Calculated properties

When WMo (P21/m, no. 11) is calculated with DFT (PBEsol), the shortest interatomic contact is 2.717 Å.